First-principles data

* Pu₃NpK₄O₈ (space group R3̄m): r2SCAN nearest neighbours (Pu–O) 2.38 Å, nearest neighbours (Np–O) 2.40 Å, nearest neighbours (K–O) 2.82 Å
* TiK₂O₂S (space group C2/c): r2SCAN nearest neighbours (Ti–O) 1.88 Å, nearest neighbours (Ti–S) 2.29 Å, nearest neighbours (K–O) 2.77 Å